Simulation summary

r²SCAN+rVV10 run on amorphous SiO2 surface model (OH coverage = 4.1 nm⁻²), gain peak (mostly the O-H stretch of weakly hydrogen-bonded OH bonded to Si) in the infrared difference spectrum (after less before, reacting groups only, field normal to the surface, 20 cm-1 line width) of the step O-H* + SiH3(NiPr2) → O-SiH3* + HNiPr2, 1.5 nm² cell (remark: such values missed their lab check in r2SCAN+rVV10; one small patch, and a learned potential made the glass; the product may have lower forms) finished: harmonic wavenumber = 3753 cm^-1
r²SCAN+rVV10 run on clean, 2×1-reconstructed (001) face of silicon, band of the Ge-H stretch of GeH3 bonded to Si (the higher in wavenumber of 2 such; one mode per cell) at the reacting site after the step GeH4(g) → GeH3* + H* (at the two atoms of one dimer (bare Si and bare Sn)), 2.4 nm² cell (remark: the product may have lower forms) finished: harmonic wavenumber = 2138 cm^-1, Morse estimate of the anharmonic vibrational wave number = 2061 cm^-1, ω_harm (D in place of H) = 1522 cm^-1
PBEsol at r²SCAN's lattice run on beta-gallium oxide in C2/m, #12, S_O–O_i center, charge 0, at a 3-fold site of O, Cs symmetry, local vibrational mode: the only one, shared by the defect's O and S (remark: its lab check passed, but had no case like this) finished: harmonic wavenumber = 1013 cm^-1
r²SCAN+rVV10 run on hydroxylated monoclinic HfO2(-111), with 2.3 terminal OH and 2.3 bridging OH per nm², band of the antisymmetric Hf-O stretch of O bonded to three Hf and Ru (one mode per cell) at the reacting site after the step O-H* + Ru(EtCp)(dmpd) → O-Ru(EtCp)* + Hdmpd (dmpd = 2,4-dimethylpentadienyl), 1.3 nm² cell (remark: such values missed their lab check in r2SCAN+rVV10; the product may have lower forms; less sure, as it couples to atoms that were held) finished: harmonic wavenumber = 620 cm^-1, ω_harm (D in place of H) = 612 cm^-1
r²SCAN+rVV10 run on (0001)-oriented β-Si3N4 with 6.0 NH2 and 6.0 NH surface species per nm², band of the antisymmetric N-H stretch of weakly hydrogen-bonded NH2 bonded to Si (one mode per cell) at the reacting site after the step N-H* + RuCp2 → N-Ru(C5H5)* + CpH, 1.5 nm² cell (remark: such values missed their lab check in r2SCAN+rVV10; the product may have lower forms) finished: harmonic wavenumber = 3594 cm^-1, ω_harm (D in place of H) = 2648 cm^-1
r²SCAN+rVV10 run on pristine m-WO3(001) surface, band of the antisymmetric Hf-Cl stretch of Cl bonded to Hf (one mode per cell) at the reacting site after the step HfCl4 → HfCl3* + Cl*, 1.1 nm² cell (remark: such values missed their lab check in r2SCAN+rVV10; the product may have lower forms) finished: harmonic wavenumber = 400 cm^-1
PBEsol at r²SCAN's lattice run on zincblende SiGe, O_i–O_i center, an ordered alloy, charge 0, Cs symmetry, local vibrational mode: the 3rd highest of 7, shared by the defect's O and O finished: harmonic wavenumber for a supercell of 64 lattice sites with single-k-point sampling = 576 cm^-1
PBEsol at r²SCAN's lattice run on aluminum arsenide, O_As–Si_Al center, charge 0, C3v symmetry, local vibrational mode: the highest of 8, 2-fold degenerate finished: harmonic wavenumber for a supercell of 64 lattice sites with single-k-point sampling = 503 cm^-1
r2SCAN run on rutile SnO2 in P42/mnm, N on O's site next to Zn on Sn's site, charge +2, C1 symmetry, further mode above the host's phonon bands: the 2nd highest of 2, largest on an O with 3 Sn as neighbours finished: harmonic wavenumber = 790 cm^-1
rev-vdW-DF2 run on bare Mo(110), band of the symmetric Mo-C stretch of CH2 bonded to C and three Mo (mixed with the skeletal bend at CH2 bonded to C and three Mo; skeletal bend at Mo bonded to C and 10 Mo; one mode per cell) at the reacting site before the step Et* + H* → C2H6 (earlier: C2H6 dissociates at a bond to H), 1.1 nm² cell (remark: such values missed their lab check in r2SCAN+rVV10) finished: harmonic wavenumber = 427 cm^-1
PBEsol run on hydroxylated m-ZrO2(001) (7.5 μ-OH per nm²), band of the symmetric Si-C stretch of CH3 bonded to Si (one mode per cell) at the reacting site after the step O-H* + SiMe3(NMe2) → O-SiMe3* + HNMe2, 1.1 nm² cell (remark: such values missed their lab check in r2SCAN+rVV10; the product may have lower forms) finished: harmonic wavenumber = 609 cm^-1
RPBE at r²SCAN's lattice run on zinc-blende InP in F-43m, Be on In's site next to a vacancy of P, charge +2, C3v symmetry, local vibrational mode: the highest of 4 found about its light atoms, 2-fold degenerate (remark: the defect has a further local mode, which wasn't calculated; further local modes may be missing) finished: harmonic wavenumber for a supercell of 64 lattice sites with single-k-point sampling = 591 cm^-1